Calculated properties

Rb3IO5 (space group Cmcm), electrons | r²SCAN + SOC | thermopower at 900 K for a doping level of 1e+18 cm⁻³ -574 μV K⁻¹ | thermopower at 900 K for a doping level of 1e+19 cm⁻³ -377 μV K⁻¹ | thermopower at 900 K for a doping level of 1e+20 cm⁻³ -190 μV K⁻¹ | thermopower at 900 K for a doping level of 1e+21 cm⁻³ -52 μV K⁻¹
patrónite (VS<sub>4</sub>) | r²SCAN+rVV10 and PBEsol+U | frequency of the strongest IR mode 367 cm^-1 | integrated IR intensity (strongest peak) 105 km/mol | total IR intensity 248 km/mol | highest polar LO phonon frequency 566 cm^-1
MoNb<sub>2</sub>O<sub>6</sub> (space group P2/c) | r²SCAN+U | relative change in cell parameter a (%) for a relative volume change of 1% 0.64 | relative change in lattice constant b (%) for a volume expansion of 1% 0.17 | axial strain ε<sub>c</sub> (%) at a volume strain of 1% 0.19
Fe8Ni (space group I4/mmm) | GGA-PBEsol | majority-spin plasma energy 4.8 eV | majority-spin DOS at E<sub>F</sub> 0.57 per eV per atom | λ (majority spin) 0.25 | spin-resolved λ<sub>tr</sub> for the majority channel 0.26 | Drude plasma energy ħω_p in the minority-spin channel 2.8 eV | minority-spin DOS at E<sub>F</sub> 0.58 per eV per atom
CuCa<sub>2</sub>F<sub>6</sub> (space group Cmce) | r²SCAN | square root of the per-axis mean-square displacement (MSD) of Ca at 298 K 0.081 Å | square root of the per-axis mean-square displacement (MSD) of Cu at 298 K 0.088 Å | square root of the per-axis mean-square displacement (MSD) of F at 298 K 0.108 Å
Ba<sub>2</sub>SiS<sub>4</sub> (space group Pnma), valence-band holes | r²SCAN + SOC | maximum power factor divided by relaxation time at 300 K 22 ×10¹⁰ W/(m K² s) | maximum power factor divided by relaxation time at 600 K 37 ×10¹⁰ W/(m K² s) | maximum power factor divided by relaxation time at 900 K 41 ×10¹⁰ W/(m K² s)
U<sub>3</sub>MnK<sub>2</sub>O<sub>11</sub> (space group R-3c), temperature: 300 K | r²SCAN+U | grain-interior phonon thermal conductivity parallel to a at 100 nm grain size 1.9 W/m·K | intragrain lattice thermal conductivity along b for a grain size of 100 nm 1.9 W/m·K | grain-interior phonon thermal conductivity parallel to c at 100 nm grain size 1.6 W/m·K
AlTa<sub>2</sub>C MAX phase, temperature: 300 K | r²SCAN | Λ<sub>median</sub> of heat-carrying phonons 100 nm | median velocity of the phonons responsible for heat conduction 2.4 km/s | median heat-carrier lifetime 44 ps
CaNa<sub>2</sub>P<sub>4</sub>O<sub>12</sub> (space group P4/nbm), valence-band holes | HSE06 + SOC | thermopower at 600 K for a doping level of 1e+18 cm⁻³ 659 μV K⁻¹ | thermopower at 600 K for a doping level of 1e+19 cm⁻³ 461 μV K⁻¹ | thermopower at 600 K for a doping level of 1e+20 cm⁻³ 267 μV K⁻¹ | thermopower at 600 K for a doping level of 1e+21 cm⁻³ 100 μV K⁻¹
InNa (space group Fd-3m) | r²SCAN + SOC (remark: The undoped crystal's own electrons and holes change the coefficient by 10 μV/K or more up to 10²¹ per cm³ at 300 K, up to 10²¹ at 600 K and up to 10²¹ at 900 K, and the second set's often at heavier doping and lower temperature too. Those values, of which some even have their sign reversed, hang on the overlap, and on giving electrons and holes the same relaxation time. r2SCAN can close a real gap. HSE06 gives these bands no gap) | S<sub>undoped</sub>(300 K) -13 μV K⁻¹ | S<sub>undoped</sub>(600 K) -24 μV K⁻¹ | S<sub>undoped</sub>(900 K) -33 μV K⁻¹
CdZnO2 (space group Pmn21), electrons | r²SCAN + SOC (remark: The undoped crystal's own electrons and holes change the coefficient by 10 μV/K or more up to 10¹⁸ per cm³ at 600 K and up to 10¹⁹ at 900 K, and the second set's often at heavier doping and lower temperature too. Those values hang on the gap, and on giving electrons and holes the same relaxation time. r2SCAN usually makes a gap too narrow. HSE06 gives these bands a gap of 1.47 eV) | thermopower at 300 K for a doping level of 1e+18 cm⁻³ -205 μV K⁻¹ | thermopower at 300 K for a doping level of 1e+19 cm⁻³ -74 μV K⁻¹ | thermopower at 300 K for a doping level of 1e+20 cm⁻³ -26 μV K⁻¹
Mo<sub>2</sub>Cs<sub>3</sub>O<sub>7</sub>Br (space group P6<sub>3</sub>/mmc) | r²SCAN | Cs phonon band center 61 cm^-1 | Mo phonon band center 284 cm^-1 | O phonon band center 409 cm^-1 | Br phonon band center 68 cm^-1